Simulation summary

BiI in P-1, neutral missing I atom (site 3 of 4), 32-atom cell, Bi-rich by r2SCAN+D3(BJ) → defect formation energy 1.27 eV
CoNi2Sn4 in R-3m, Mn on the Ni site, 1 in 8 by HSE06 (remark: doubtful) → net spin moment of the cell 10.13 μB
NaGaO2 in I-42d, Li substituting for Na, 1 in 8 by r2SCAN → lattice constant a 5.108 Å, lattice constant c 7.760 Å, mean distance from the doped site to its 4 nearest neighbours 2.169 Å, change in volume per atom -1.710 %
TiW7 in P4/mmm, neutral missing Ti atom, 32-atom cell by r2SCAN → mean outward shift of the defect site's first shell of neighbours -0.045 Å, largest shift of a host atom 0.045 Å